First-principles data

We ran r2SCAN+rVV10 on thiophene adsorbed on Ru(0001), with a quarter layer of O in hcp hollows (2×2) (molecular adsorption, coverage 0.99 nm⁻²) (remark: partly dissociated, with a bond stretched by over 18%; a bond of the surface opens) and found that its shortest bond from adsorbate C to surface Ru is 2.16 Å, its shortest bond from adsorbate S to surface Ru is 2.34 Å, its shortest bond from adsorbate C to surface O is 1.32 Å, its largest change in sulfur-carbon bond length on adsorption is 0.331 Å, its largest change in carbon-carbon bond length on adsorption is 0.142 Å and its largest change in carbon-hydrogen bond length on adsorption is 0.023 Å.